First-principles data

According to r²SCAN shifted to the HSE06 gap, tetragonal AlInMgO4 (space group P4_122, #91) has a static index of refraction (electronic only) of 1.79, an ε∞ of 3.22, a n at 589 nm of 1.82, a birefringence in the long-wavelength limit of 0.002, a 589 nm birefringence of 0.002 and an Abbe number of 46. At the DFT-r2SCAN level, monoclinic Mn2V9 (space group C2/m, #12) shows a mean atoms-in-molecules (AIM) basin volume for V of 12.1 Å3 and a mean atoms-in-molecules (AIM) basin volume for Mn of 14.8 Å3. At the r²SCAN+rVV10 level, monoclinic Th2TlK3S6 (space group C2/m, #12) shows an energy above the convex hull of 45 meV/atom, an E_coh of 4.82 eV atom⁻¹, a density of 4.71 g/cm³ and a formation enthalpy with spin-orbit coupling of -1.780 eV atom⁻¹. At the DFT-r2SCAN level, LaAuIn (space group P-62m) shows a ΔEf of -0.9 eV atom⁻¹. According to DFT-HSE06, tetragonal IrAg3O4 (space group P4_122, #91) has a maximum magnitude of the atomic-sphere moment μ(Ir) of 0.82 μ_B and a maximum magnitude of the atomic-sphere moment μ(O) of 0.17 μ_B. At the DFT-HSE06 level, monoclinic Y6Ge2Te3S (space group C2/m, #12) shows a theoretical energy gap including spin-orbit interaction of 0.00 eV. At the r²SCAN+rVV10 level, monoclinic GaBaAs (space group C2/m, #12) shows a width of the hyperbolic frequency range of 0.05 eV and an average interband contribution to Im(ε) in the 800–2500 nm range of 6.7. According to DFT-r2SCAN, monoclinic Ni3CaAs2 (space group C2/m, #12) has a ΔEf of -0.6 eV atom⁻¹. According to DFT-HSE06, triclinic C18H13Cl2NO3 (space group P-1, #2) has a theoretical VBM–CBM gap of 3.6 eV. At the r²SCAN shifted to the HSE06 gap level, monoclinic Cr2BaO7 (space group C2/c, #15) shows a static index of refraction (electronic only) of 2.02, an ε∞ of 4.10, a n at 589 nm of 2.11, a birefringence in the long-wavelength limit of 0.027, a 589 nm birefringence of 0.029 and an Abbe number of 17. At the r²SCAN+rVV10 level, rhombohedral Bi2PbSe4 (space group R-3m, #166) shows an electric field gradient Vzz at Pb of -1.35 ×10²¹ V/m², a lead electric field gradient (EFG) asymmetry parameter of 0.00, an electric field gradient Vzz at Bi of 0.81 ×10²¹ V/m², a bismuth electric field gradient (EFG) asymmetry parameter of 0.00, a magnitude of e²qQ/h at the Bi site of 8.26 MHz and a Bi NQR frequency ν_NQR (highest line) of 1.38 MHz. At the DFT-r2SCAN level, BaCa(SeO4)2 (space group R-3) shows a modulus of rigidity (G) of 23.9 GPa, a Young's modulus of elasticity of 61.5 GPa, a lateral contraction ratio ν of 0.28, a density of 4.26 g/cm³, an inverse volume compressibility of 46.5 GPa and a universal anisotropy of 1.5. At the DFT-HSE06 level, orthorhombic Cs5PS4Cl2 (space group Amm2, #38) shows a theoretical VBM–CBM gap of 3.8 eV. At the DFT-r2SCAN level, Mg4Pd2Ga3 (space group C2/m) shows a reflectance at 450 nm of 59 %, a reflectance at 550 nm of 65 %, a reflectance at 633 nm of 70 % and a reflectance at 650 nm of 70 %. According to r²SCAN+U, orthorhombic Ti2Cr3La3Ba2O15 (space group Cmmm, #65) has an electric field gradient Vzz at Ba of -2.65 ×10²¹ V/m², a barium electric field gradient (EFG) asymmetry parameter of 0.66, a magnitude of e²qQ/h at the Ba site of 15.1 MHz, a Ba NQR frequency ν_NQR (highest line) of 8.08 MHz, an electric field gradient Vzz at Ti of -0.81 ×10²¹ V/m² and a titanium electric field gradient (EFG) asymmetry parameter of 0.87. At the DFT-r2SCAN level, orthorhombic Sn5Pt3Ca2 (space group Cmc2_1, #36) shows a Pt 5d orbital occupancy per atom of 9.1, an occupied Pt 5d band center relative to the Fermi level of -3.68 eV, a Sn 5s orbital occupancy per atom of 1.5, an occupied Sn 5s band center relative to the Fermi level of -7.55 eV, a Sn 5p orbital occupancy per atom of 2.8 and an occupied Sn 5p band center relative to the Fermi level of -3.34 eV.